Hf₃CS₃ (space group No. 11) / r2SCAN meta-GGA / hafnium 5d occupation number per atom 2.8 / carbon 2p occupation number per atom 3.4 / occupied C 2p band center relative to the Fermi level -4.01 eV / sulfur 3p occupation number per atom 4.6 / occupied S 3p band center relative to the Fermi level -4.22 eV
Bi₂TbTl₃Se₆ (space group No. 12) / r²SCAN+rVV10 / electron band mass 0.25 m_0
Pt₅CoFe₂ (space group No. 55) / r2SCAN meta-GGA / ΔEf -0.3 eV/atom
OsLi₂CsBr₈ (space group No. 2) / r²SCAN+rVV10 / mean Cs Bader volume 37.4 Å³ / mean Li Bader volume 3.9 Å³ / mean Os Bader volume 14.9 Å³ / mean Br Bader volume 36.6 Å³
AuPd₄Y (space group No. 216) / r2SCAN meta-GGA / volume-normalized absorption cross section of a small nanosphere in water (400–700 nm) 15 μm²/μm³ / volume-normalized absorption cross section of a small nanosphere in water (700–1350 nm) 4.8 μm²/μm³
Y6InTe5 (space group C2/m) / r²SCAN+rVV10 / density of states at the Fermi level 0.42 per eV per atom
Mg2Pd8Bi (space group Immm) / r2SCAN meta-GGA / calculated band-gap energy (incl. SOC) 0.00 eV
PdMg₆Li₂ (space group No. 164) / r2SCAN meta-GGA / interband contribution to ε2 at 3 eV 6.3 / interband contribution to ε2 at 5 eV 1.6
MoGdN₃ (space group No. 15) / r2SCAN meta-GGA / gadolinium 5d occupation number per atom 1.3 / gadolinium 5d band centre (filled states only, valence band top at zero) -2.39 eV / gadolinium 4f occupation number per atom 7.1 / gadolinium 4f band centre (filled states only, valence band top at zero) -3.26 eV / molybdenum 4d occupation number per atom 3.8 / molybdenum 4d band centre (filled states only, valence band top at zero) -3.62 eV
Sc₅Cu₅O₁₃ (space group No. 1) / r2SCAN meta-GGA / net magnetic moment μ 0.0 μ_B/atom
Ga₂MnTi₈ (space group No. 71) / r2SCAN meta-GGA / Drude plasma energy ħΩ_p 1.57 eV / rms Fermi velocity ⟨v_F²⟩^(1/2) 1.62 ×10⁵ m/s / product of resistivity and mean free path 34.3 ×10⁻¹⁶ Ω m² / minimum unscreened plasma frequency 1.30 eV / largest intraband plasma frequency 1.88 eV / resistivity scaling figure of merit ρλ for the best axis 24.9 ×10⁻¹⁶ Ω m²
Mg2In12Sn5 (space group C2/m) / r2SCAN meta-GGA / V/N 27 Å³ per atom
InMgNaBr₆ (space group No. 163) / r²SCAN+rVV10 / effective hole mass parallel to the ab plane 12 m_0 / mh* (∥ c) 1.7 m_0
AlW₂B₂ (space group No. 127) / r2SCAN meta-GGA / orbital-resolved DOS at EF for W 5d (eV⁻¹ per W atom) 0.72 / orbital-resolved DOS at EF for Al 3p (eV⁻¹ per Al atom) 0.081 / orbital-resolved DOS at EF for B 2p (eV⁻¹ per B atom) 0.061
AlLiO₂ (space group No. 92) / r2SCAN meta-GGA / mean Li Bader volume 3.1 Å³ / mean Al Bader volume 3.5 Å³ / mean O Bader volume 17.5 Å³
Hf4MnBi2 (space group I4/mcm) / r2SCAN meta-GGA / Mn–Mn nearest-neighbor distance 2.65 Å / nearest-neighbour Hf–Mn distance 2.68 Å / nearest-neighbour Hf–Bi distance 3.04 Å